DFT results

Formula & System & Theory & Remark & Log10 of the uptake rate on W(110) over that on Si3N4 (250 °C) & Log10 of the uptake rate on W(110) over that on Si3N4 (400 °C) & Log10 of the uptake rate on W(110) over that on Si3N4 (550 °C) \\
\hline
clean W(110) vs. a-Si$_{3}$N$_{4}$, σ(NH$_{2}$) = 4.3 nm⁻², σ(NH) = 4.3 nm⁻² & initial uptake of MoCl5 after the inhibitor butyl(dimethylamino)dimethylsilane (100 Pa; a layer with a one-molecule gap in each cell wherever it stays), precursor at 10 Pa & transition-state theory on r2SCAN+rVV10 (no better than guessing on published processes) & this method missed its lab check on sticking probabilities; first steps on ideal surfaces, not a film's selectivity; one patch of a glass that a learned potential made; the slab has a lower form; this approach missed its lab check on selectivity; uptake on Si3N4 may be too high; uptake on W(110) is rough & 0.0 & 0.1 & 0.5 \\